Calculated properties

ZrTa2 (#139) by r²SCAN => incompressibility 140 GPa
Pt2Ti4N3 (#164) by PBEsol => incompressibility 257 GPa
La2NiGeO6 (P21/c) by r2SCAN+U => incompressibility 168 GPa
LiYSnWO6 (#4) by r²SCAN => incompressibility 66 GPa
magnesium aluminate (MgAl2O4) (#198) by r²SCAN => incompressibility 202 GPa; vs experimental value: MgAl2O4 (Fd-3m): bulk modulus 194 GPa (300 K)
Hf2Bi (C2/m) by r²SCAN => incompressibility 103 GPa
Ba4PdPt3Si4 (#146) by r²SCAN => incompressibility 77 GPa
AuAlF8 (#4) by r2SCAN+rVV10 => incompressibility 32 GPa
Nb2Mo7RuB10 (#1) by r²SCAN => incompressibility 307 GPa
FeIrSn (#216) by r²SCAN => incompressibility 155 GPa
FeAs2O4 (#135) by r2SCAN+U => incompressibility 62 GPa
Sc5N7 (#123) by r2SCAN+rVV10 => incompressibility 130 GPa